DFT results

ordered YSi0.5Ge1.5 (C2221)
functional: PET-OMAD-S (machine-learned potential)
bulk modulus K: 78 GPa

MgIn8 (I4/mmm)
functional: PBEsol
bulk modulus K: 44 GPa

VPd2Au (P4/mmm)
functional: PBEsol
bulk modulus K: 199 GPa

RuCo3Ni2 (P3m1)
functional: PBEsol
bulk modulus K: 248 GPa

RuCoGa2 (P4/mmm)
functional: PBEsol
bulk modulus K: 214 GPa

Pt2CdGa (P4/mmm)
functional: PET-OMAD-S (machine-learned potential)
bulk modulus K: 162 GPa

K2ScSbTe2S2 (P2/m)
functional: SevenNet-0+D3(BJ) (machine-learned potential)
bulk modulus K: 34 GPa

magnesium orthogermanate (Imma)
functional: SevenNet-l3i5 (machine-learned potential)
bulk modulus K: 140 GPa
measured: Mg2GeO4 (olivine, Pnma): bulk modulus 120 GPa (single crystal, 298 K, adiabatic)

Y2ZrScSn4 (Cm)
functional: PET-MAD-S 1.6 (machine-learned potential)
bulk modulus K: 76 GPa

La2CdCuSi2 (P-6m2)
functional: PBEsol
bulk modulus K: 79 GPa

CdB2GeO6 (R-3)
functional: PBEsol
bulk modulus K: 159 GPa

SrMgSbH (P3m1)
functional: PBEsol
bulk modulus K: 34 GPa